Simulation summary

compound	space group	observed	functional	calculated largest eigenvalue gap in the neighborhood of the Fermi level [eV]	calculated energy of the lowest unoccupied state relative to the highest occupied state [eV]
kesterite Cu2ZnSnSe4	I-4	band gap = 1.0 eV (kesterite, approximate value)	hybrid DFT (HSE06)	0.792	0.792